Relaxed structures from a DFT study of N on O's site near the interface of amorphous Al2O3 on amorphous InGa3Zn2O8

They can include metastable forms and reference structures, such as a clean host or a free molecule. Learned potentials proposed many of the starting structures, and made any amorphous part.

A periodic cell (Al104Ga60In20NO315Zn40, charge +2, net moment 1 μB), relaxed in HSE06:
540
Lattice="11 11 0 -11 11 0 0 0 25.3497" pbc="T T T"
Ga -2.628 3.951 0.229
O -3.14 9.372 0.208
O 7.867 9.358 0.222
Ga -2.64 14.928 0.222
O 0.268 9.909 0.279
O 0.267 20.89 0.274
In 2.521 3.906 0.419
In 2.526 14.9 0.41
O -5.406 7.205 0.656
O 5.6 7.191 0.697
Zn -3.478 11.308 0.7
Zn 7.545 11.302 0.711
Zn -7.429 11.689 0.672
Zn 3.582 11.676 0.68
Ga -1.426 9.09 0.923
Ga 5.539 16.247 0.935
Ga -1.42 20.075 0.926
Ga 3.439 7.342 0.987
Ga -5.465 16.24 0.953
Ga 3.451 18.343 0.958
O -2.052 5.507 1.137
O 3.68 5.472 1.127
O -2.05 16.481 1.139
O 3.685 16.473 1.105
In -0.021 6.198 1.231
O 1.51 7.726 1.174
O -5.216 14.185 1.201
O 5.791 14.185 1.202
In -0.022 17.187 1.227
O 1.521 18.711 1.155
O -2.026 2.867 1.603
O -2.019 13.852 1.595
O 0.33 0.989 1.734
Zn -0.077 2.879 1.661
O -7.727 10.119 1.731
O 0.338 11.997 1.746
O -8.04 13.306 1.674
O 2.967 13.304 1.673
Zn -0.072 13.882 1.659
O 3.275 10.12 1.753
Zn -9.567 9.683 1.881
Zn 1.43 9.696 1.893
O -2.026 10.546 2.141
O 8.974 10.533 2.147
O 6.274 11.343 2.192
O -4.721 11.36 2.2
O 0.743 4.484 2.33
O -1.127 7.806 2.319
O 0.754 15.481 2.33
O -1.122 18.788 2.324
Ga -4.954 13.104 2.622
Ga 6.042 13.088 2.614
O -7.062 7.823 2.729
O -5.012 5.529 2.763
Zn -2.695 6.421 2.763
O 3.934 7.82 2.76
O -5.009 16.517 2.785
Zn -2.7 17.405 2.762
O -3.754 8.013 3.078
O 7.248 7.997 3.101
Ga -0.722 11.393 3.141
Ga 10.285 11.38 3.131
Zn -2.337 3.67 3.283
Ga -5.385 7.302 3.309
Ga 5.613 7.29 3.332
Zn -2.31 14.668 3.276
Ga -7.151 9.891 3.439
Ga 3.852 9.877 3.461
In -3.711 10.016 3.474
In 7.282 10.003 3.472
Ga -8.178 13.03 3.458
Ga 2.823 13.014 3.454
O 0.368 9.851 3.597
O 0.368 20.833 3.587
O 0.944 6.74 3.873
O 7.274 13.428 3.945
O -3.718 13.457 3.947
O 4.649 13.538 3.857
O -6.35 13.556 3.855
Zn -6.229 15.591 3.912
Zn 4.785 15.571 3.88
O 0.953 17.732 3.883
Ga -0.295 8.089 3.955
Ga -0.292 19.075 3.962
Ga 1.253 4.832 4.066
O -8.133 11.364 4.13
O 2.875 11.358 4.148
Ga 1.264 15.827 4.067
O -1.002 1.819 4.29
O -2.321 5.242 4.299
Zn 2.795 7.14 4.296
O -1 12.85 4.296
O -2.295 16.236 4.305
Zn 2.813 18.138 4.258
O -5.584 9.757 4.375
O 5.419 9.752 4.401
O 1.749 2.966 4.571
O 1.759 13.955 4.576
O 3.11 16.208 4.649
O 3.095 5.217 4.664
O -8.05 8.916 4.992
O 2.958 8.914 5.024
O -2.372 10.683 4.953
O 8.603 10.659 4.966
O -5.869 7.221 5.126
Zn -9.403 10.335 5.1
Zn 1.599 10.332 5.114
O 5.149 7.208 5.16
Ga -2.698 12.525 5.224
Ga 8.303 12.508 5.219
O -0.968 8.037 5.63
Ga 5.473 13.448 5.563
Ga -5.526 13.464 5.556
O -5.091 15.266 5.626
O 5.9 15.252 5.603
O -0.95 19.017 5.649
Zn -0.306 2.924 5.848
O 0.511 4.715 5.806
O 0.536 15.707 5.817
Ga -6.397 8.855 5.937
Zn -0.31 13.935 5.873
Ga 4.611 8.836 5.97
O -4.368 12.158 6.098
O 6.64 12.163 6.14
In -3.195 4.976 6.201
In -3.182 15.969 6.2
Zn 4.817 5.861 6.44
Zn 4.817 16.849 6.378
O -2.252 2.856 6.498
In 2.431 3.891 6.503
O -2.247 13.847 6.54
In 2.457 14.864 6.483
Zn -0.262 6.351 6.587
Zn -0.239 17.335 6.603
In -1.877 9.588 6.707
In 9.104 9.561 6.706
O 0.624 10.315 6.728
O -6.967 13.457 6.721
O 0.606 21.299 6.704
O 4.043 13.432 6.752
O -6.47 10.443 6.967
O 4.537 10.423 7.007
O -3.896 9.193 7.229
O 7.094 9.163 7.27
O 0.949 2.499 7.438
Ga -4.705 10.826 7.358
Ga 6.308 10.812 7.383
O -1.819 5.721 7.469
O 1.33 7.073 7.463
O 0.966 13.516 7.49
O -1.792 16.678 7.476
O 1.316 18.059 7.549
O -4.692 6.005 7.627
O 3.617 5.091 7.742
O -6.765 8.054 7.738
Zn -9.492 11.642 7.719
Zn 1.53 11.642 7.749
O 3.638 16.077 7.719
O -4.671 16.977 7.681
O 4.239 8.02 7.781
Ga 0.875 8.763 7.797
Ga 0.866 19.77 7.795
O -2.108 11.273 8.107
O 8.84 11.259 8.081
O -0.88 8.826 8.45
Ga -6.57 12.931 8.425
Ga 4.428 12.914 8.469
In -2.955 13.216 8.538
In 8.022 13.211 8.478
O -0.883 19.867 8.48
Ga -7.135 9.787 8.643
Zn 2.943 17.738 8.642
Zn 2.855 6.69 8.695
In -4.811 7.824 8.734
Ga 3.874 9.746 8.669
O 6.102 12.146 8.72
O -4.888 12.175 8.678
In 6.187 7.8 8.799
O -7.864 11.74 8.848
O -8.94 9.488 8.942
O 3.13 11.728 8.906
Ga 5.419 15.827 8.913
O -3.918 3.974 9.049
O 2.067 9.465 8.967
Ga -5.531 15.818 8.975
Ga 0.352 2.747 9.202
Zn -2.244 5.112 9.229
Ga 0.361 13.739 9.238
O -3.853 14.984 9.162
Zn -2.234 16.171 9.258
O -1.369 3.212 9.536
O -5.523 9.693 9.606
O -6.518 14.295 9.645
O 0.247 0.882 9.686
O 5.465 9.658 9.674
O 0.251 11.883 9.741
O -1.323 14.233 9.684
O 4.427 14.302 9.671
Ga -1.417 10.939 9.824
Ga 9.589 10.951 9.777
O 1.59 3.945 9.857
O -6.159 6.308 9.907
O -3.234 7.273 9.943
Ga -1.515 7.873 9.875
Ga -1.479 18.916 9.924
O 4.894 6.29 9.986
O 1.515 14.953 10.024
O -3.171 18.227 9.96
Zn -9.074 11.072 10.326
O -0.942 6.215 10.355
Zn 1.904 11.016 10.36
O -0.842 17.259 10.355
Zn -4.729 11.241 10.538
O 2.105 6.888 10.636
Zn 6.293 11.224 10.571
O -2.814 12.02 10.554
O 8.212 12.007 10.57
O 2.302 17.982 10.735
Ga 3.076 3.348 10.825
Ga 3.06 14.324 10.89
O -1.241 9.429 10.957
O -1.235 20.486 10.983
In 0.71 5.384 11.193
In 0.858 16.557 11.194
O -7.985 9.877 11.327
O 2.915 9.834 11.434
O -8.557 12.753 11.522
O 2.421 12.757 11.622
In -1.836 2.577 11.678
Zn -3.228 6.281 11.715
In -1.813 13.553 11.713
Ga 4.319 17.463 11.678
Ga 4.469 6.343 11.78
Zn -3.104 17.314 11.778
Ga 2.205 8.252 11.889
O 3.585 4.648 12.043
O -5.689 12.051 12.033
Ga 2.236 19.414 11.979
O -0.026 3.526 12.076
O -2.801 4.438 12.141
O 5.349 12.022 12.085
O 3.482 15.716 12.057
O -2.613 15.461 12.223
O -4.997 6.883 12.384
O 6.117 6.866 12.44
Zn -7.327 11.216 12.539
Zn 3.656 11.24 12.524
O 0.225 14.211 12.567
O -0.836 11.833 12.656
O -0.684 1.005 12.812
Ga 1.077 1.516 12.804
Ga -1.164 9.025 12.796
Ga 0.902 12.459 12.824
Ga -1.165 20.162 12.836
O -2.55 7.806 12.934
O 3.518 7.458 12.974
O -7.466 7.57 13.013
O 0.625 8.311 12.984
O -2.478 18.853 12.971
O 0.627 19.39 12.988
O 0.397 16.741 13.212
O 0.682 5.628 13.294
Ga 6.271 12.786 13.433
Ga -4.868 12.888 13.388
Ga -4.303 8.217 13.504
O -9.007 11.049 13.541
Ga 6.76 8.22 13.564
O 2.006 11.218 13.613
O -3.018 13.079 13.567
O 8.1 13.066 13.631
O 6.091 14.602 13.72
O -4.995 14.7 13.653
Zn 4.339 15.237 13.664
Al 0.151 4.049 13.831
Al -3.124 4.093 13.838
Zn 4.096 4.135 13.789
O -4.478 10.02 13.766
O 6.614 10.014 13.813
Al -3.204 15.114 13.845
Al 0.038 15.223 13.975
O 1.36 2.778 14.052
Al 0.726 7.049 14.264
Al 0.666 18.126 14.253
O -1.346 9.916 14.405
Ga -1.855 11.722 14.381
O 9.706 10.004 14.459
O -1.449 4.033 14.608
Ga 9.476 11.927 14.591
O -1.529 15.047 14.741
O -3.476 5.616 14.798
Al 3.75 7.498 14.812
Al -7.217 7.558 14.835
O -3.514 16.616 14.816
O 4.198 5.704 15.018
O 0.48 12.818 15.003
O 4.26 16.721 14.99
O -5.191 7.628 15.111
O 5.775 7.605 15.109
O -7.579 9.333 15.145
O 3.384 9.296 15.11
O -5.557 12.366 15.08
Al -8.954 10.478 15.184
Al 2.072 10.513 15.198
O 5.619 12.325 15.152
O 2.108 17.812 15.151
O 2.105 6.82 15.277
O -0.633 7.279 15.324
Al -4.661 10.809 15.3
Al 6.544 10.796 15.359
O 3.461 14.361 15.378
O 1.156 15.189 15.373
O -0.662 18.246 15.384
O 3.296 3.439 15.519
N -0.73 12.816 15.567
Al -5.141 16.791 15.638
Al -5.073 5.828 15.651
Al -2.192 6.492 15.738
Al 2.654 16.185 15.719
Al 1.488 2.513 15.831
Al -2.243 17.475 15.786
O -0.431 1.91 15.886
O 0.839 4.296 15.894
Al 2.531 5.139 15.872
Al -0.998 8.979 15.936
O -3.072 11.33 15.891
Al 1.911 13.562 15.909
O 8.126 11.339 15.954
Al -1.044 19.989 15.97
O 0.696 20.64 16.039
O -2.66 8.21 16.141
O 0.696 9.742 16.054
O 2.577 11.947 16.111
O -8.679 11.966 16.072
O -2.725 19.191 16.125
Al -6.232 13.682 16.187
Al 4.947 13.668 16.166
Al -1.126 3.574 16.39
O 5.77 9.782 16.544
Al -1.417 14.477 16.479
O -5.195 15.117 16.477
O 5.876 15.156 16.489
O -5.261 9.77 16.556
Al 4.107 9.332 16.749
Al -4.319 8.241 16.774
Al 6.597 8.188 16.773
Al -6.914 9.323 16.822
O -1.947 5.188 16.94
O -2.843 2.873 16.962
O -6.974 7.59 16.962
O 4.118 7.624 17.028
O -2.989 13.814 17.048
O -2.045 16.139 16.997
O -4.251 6.397 17.195
O -4.299 17.344 17.212
Al -3.602 4.429 17.374
Al -3.744 15.422 17.441
Al -3.052 12.112 17.493
Al 8.059 12.213 17.493
O 2.559 16.272 17.48
O 2.654 5.298 17.615
O -8.099 10.186 17.653
O 2.96 10.152 17.686
O -6.616 12.917 17.681
O 4.438 13.003 17.694
O 1.652 13.618 17.716
O 1.623 2.575 17.787
Al 1.203 9.621 17.792
Al 1.168 20.617 17.779
Al -8.26 12.02 17.932
Al 2.855 11.978 17.962
O -0.692 9.128 18.127
O -0.592 14.428 18.111
Al 2.874 17.93 18.105
O -0.748 20.118 18.108
O -0.594 3.482 18.205
Al 2.942 6.966 18.161
O 1.483 7.949 18.218
O 1.438 18.932 18.214
O 6.631 11.611 18.341
Al 1.281 4.339 18.358
O -4.421 11.546 18.4
O -1.527 11.803 18.38
Al 1.29 15.343 18.395
O -4.059 8.531 18.512
O 6.912 8.517 18.492
O 9.452 11.838 18.504
Al 0.009 1.819 18.551
O 0.218 5.735 18.604
O -10.044 11.215 18.587
O 1.028 11.257 18.562
Al 0.02 12.796 18.556
O 0.171 16.699 18.565
Al -1.435 5.069 18.967
Al -3.651 6.827 18.958
Al -0.15 7.439 18.968
Al -1.495 16.069 18.97
Al -3.692 17.834 18.978
Al -0.188 18.426 18.956
O -3.396 4.798 19.092
O -1.904 6.873 19.094
O -3.435 15.77 19.139
O -1.939 17.857 19.086
Al -5.798 12.507 19.238
Al 5.272 12.567 19.233
Al -1.431 10.269 19.331
Al 9.55 10.268 19.35
Al 6.466 10.053 19.412
Al -4.557 9.976 19.544
O -6.282 9.344 19.553
O 4.806 9.358 19.649
O -7.554 11.921 19.679
O 3.518 11.941 19.68
O 3.536 17.741 19.706
O 3.54 6.799 19.791
O 1.97 4.253 20.083
O -4.957 6.436 20.107
O 6.025 6.424 20.125
O -4.968 13.877 20.149
O 1.989 15.249 20.07
O 8.06 10.084 20.223
O -2.901 10.197 20.23
O 0.59 12.933 20.23
O 6.087 13.909 20.155
O 0.563 1.905 20.257
Al -6.04 7.83 20.543
Al -9.931 11.156 20.479
Al 1.109 11.172 20.477
Al 6.244 15.695 20.542
Al 4.988 7.837 20.643
O -8.841 9.725 20.587
O 2.2 9.759 20.586
O 5.817 11.463 20.636
Al -4.805 15.675 20.568
O -1.121 4.708 20.685
O 0.286 7.51 20.683
Al -7.162 10.447 20.67
Al 3.887 10.465 20.696
O -5.258 11.429 20.668
O -1.128 15.674 20.669
O 0.262 18.464 20.666
Al 3.025 5.498 20.84
O -0.439 10.363 20.752
Al 3.048 16.501 20.836
O -0.472 21.321 20.776
Al 1.39 3.037 21.256
O -4.642 8.754 21.333
Al 1.415 14.038 21.268
O 4.441 4.581 21.405
O 4.46 15.587 21.388
Al 0.138 5.834 21.543
Al 1.818 8.162 21.539
Al -4.351 12.782 21.498
Al 6.683 12.806 21.507
Al 0.13 16.812 21.549
Al 1.792 19.149 21.525
O 6.345 8.61 21.575
O -7.309 8.183 21.825
O 1.89 6.264 21.94
O 3.678 8.229 21.884
Al -3.27 9.635 21.872
Al 7.703 9.581 21.889
O 1.892 17.257 21.918
O -3.716 4.877 22.035
O 8.355 13.349 21.988
O -2.673 13.356 21.963
O -3.745 15.873 22.048
Al -2.066 15.21 22.143
Al -2.03 4.213 22.153
O -9.917 11.399 22.272
O 1.108 11.447 22.259
O -8.243 13.441 22.266
O 2.787 13.455 22.26
O 0.497 3.992 22.401
O 0.517 15.002 22.393
O -7.036 10.907 22.486
O 4.008 10.942 22.487
Al -0.275 10.21 22.581
Al -0.293 21.178 22.593
O -1.806 9.079 22.695
Al -6.794 14.368 22.674
Al 4.237 14.387 22.671
O -1.816 20.053 22.715
O -1.126 6.049 22.767
O -3.806 11.135 22.83
O 7.198 11.113 22.842
O -1.153 17.02 22.759
O -5.309 13.426 22.854
O 5.72 13.449 22.857
O 0.908 8.863 23.032
Al -8.452 11.815 23.046
O 0.895 19.819 23.025
Al 2.578 11.83 23.052
Al -4.336 5.773 23.437
O -5.896 6.416 23.356
O 5.074 6.41 23.402
Al -6.714 7.917 23.444
Al -1.661 7.495 23.532
Al 4.289 7.929 23.485
Al -5.551 10.836 23.493
Al 5.47 10.819 23.525
Al -2.46 12.407 23.469
Al 8.535 12.369 23.477
Al -4.361 16.776 23.451
Al -1.679 18.47 23.544
O -1.678 3.782 23.949
O -0.966 11.497 23.856
O 10.026 11.472 23.877
O -1.68 14.739 23.93
O -3.344 7.143 23.985
O -5.498 9.143 24.028
O -3.35 18.117 24.029
Al 0.088 3.972 24.075
O 5.471 9.155 24.128
Al 0.085 14.962 24.067
O -6.896 14.477 24.428
O 4.117 14.489 24.424
O -8.03 8.039 24.606
O 2.962 8.043 24.636
O -8.864 11.547 24.697
O 2.148 11.549 24.695
O -4.3 4.609 24.833
Al 1.128 8.412 24.779
Al -5.246 13.583 24.779
Al 5.768 13.583 24.781
O -4.309 15.596 24.834
Al 1.127 19.392 24.771
O -5.833 11.847 24.906
O 5.164 11.863 24.907
O -3.426 12.915 24.869
O 7.582 12.903 24.875
O 0.97 5.156 25.011
O -0.657 7.724 24.976
Al -4.347 8.21 25.021
O 0.966 16.149 25.002
O -0.658 18.698 24.978
O 0.554 2.595 25.071
Al 6.651 8.198 25.056
O 0.566 13.594 25.067
Al 0.431 0.752 25.225
Al 0.441 11.757 25.23
